Simulation summary

Al2 Ca1 Ga2 Li1 Zn4 [C222, no. 21] by MACE-MPA-0 (machine-learned potential) => Debye characteristic temperature from elastic data 288.1 K
lead aluminum sulfide (PbAl2S4) [I422, no. 97] by optB88-vdW => Debye characteristic temperature from elastic data 273.8 K
ordered Ge0.5Si0.5O2 [Cmmm, no. 65] by r²SCAN => Debye characteristic temperature from elastic data 943.5 K
ordered Mg0.2Zn0.8Se0.2Te0.8 [Imm2, no. 44] by GGA-PBEsol => Debye characteristic temperature from elastic data 222.3 K
Mg-Au-Al compound MgAu2Al [P4/mmm, no. 123] by GGA-PBEsol => Debye characteristic temperature from elastic data 222.4 K
Mo-Ir compound Mo5Ir [Cmmm, no. 65] by GGA-PBEsol => Debye characteristic temperature from elastic data 384.6 K
ordered Sc0.4Ga0.4In0.2N [Immm, no. 71] by SevenNet-0 (machine-learned potential) => Debye characteristic temperature from elastic data 587.6 K
CaLaPtCu [P3m1] by GGA-PBEsol => Debye characteristic temperature from elastic data 202.7 K
Ga1 Ge1 Sb2 [R-3m, no. 166] by HSE => Debye characteristic temperature from elastic data 245.9 K
titanium molybdenum niobium carbide (TiMo2NbC4) [Pmm2, no. 25] by GGA-PBEsol => Debye characteristic temperature from elastic data 778.1 K
ordered CsMg0.5Cd0.5As [P-4m2, no. 115] by GGA-PBEsol => Debye characteristic temperature from elastic data 184.5 K
Al3 As2 Cu1 S2 [P-4m2, no. 115] by GGA-PBEsol => Debye characteristic temperature from elastic data 384.8 K
S1 Se1 Sn1 Zn1 [P2/m, no. 10] by GGA-PBEsol => Debye characteristic temperature from elastic data 247.1 K
HfRh2Pd [P4/mmm] by HSE => Debye characteristic temperature from elastic data 392.3 K
CaMgBiH [P4/nmm] by HSE => Debye characteristic temperature from elastic data 254.3 K
Ag2Te2S [C2/m] by GGA-PBEsol => Debye characteristic temperature from elastic data 131.4 K